Computed values

1. crystalline Ti3ZrC4/a-ZrO2, with 2 O/nm² at the interface: r2SCAN meta-GGA (remark: a learned potential made the glass) Φm of the separated electrode 4.529 eV, ideal work of separation with unrelaxed surfaces 3.802 J m-2
2. HfAl3/SiGe(110) metal-semiconductor junction: r2SCAN meta-GGA interfacial energy γ 1.03 J m-2
3. In0.0625Ga0.9375As0.4375Sb0.5625/In0.8125Ga0.1875As0.3125Sb0.6875 on GaSb(001): HSE06 + spin-orbit coupling (remark: a layer has next to no gap) VBM of In0.0625Ga0.9375As0.4375Sb0.5625 relative to In0.8125Ga0.1875As0.3125Sb0.6875 -0.146 eV
4. PdCoO2(01-12) on a CdBr2(0001) [4H polytype] substrate: r2SCAN+rVV10 shortest film–substrate distance 2.91 Å, interface dipole Δ 0.35 eV
5. P63/mmc Zr(10-10) on P63/mmc MnTe(10-12): r2SCAN+rVV10 (remark: this method failed a lab check: work of separation) work of separation per unit area 2.28 J m-2
6. Fm-3m ScS(100) on Fddd BaAu2P4(111): r2SCAN+rVV10 (remark: this method failed a lab check: work of separation) work of separation per unit area 1.06 J m-2
7. 1L WSSe (Se side down)/IrO2(110): r2SCAN+rVV10 with HSE06 band edges (remark: this method failed a lab check: a barrier's change between two contacts, against spectra) φBn 1.865 eV, φBp 0.065 eV
8. Sr2Ta2O7(010) on a CuInSe2(110) substrate: r2SCAN+rVV10 with HSE06 band edges VBM of Sr2Ta2O7 relative to CuInSe2 -3.28 eV, CBM of Sr2Ta2O7 relative to CuInSe2 0.33 eV